Computed values

Formula & Symmetry & Theory & Result & experiment \\
\hline
SnO & P213 & HSE06 & theoretical Eg^dir 2.81 eV & SnO (P4/nmm): smallest direct gap 2.5 eV \\
SbTeBr & Pnma & r2SCAN+rVV10 & cell volume per atom 33 Å³ per atom & - \\
LiTi2N3 & Cmcm & r²SCAN & formation enthalpy -1.6 eV per atom & - \\
K2GeTe3 & P-1 & r2SCAN+rVV10 & ρ 3.96 g/cc; formation energy with respect to competing phases 22 meV/atom; E_coh 2.97 eV per atom & - \\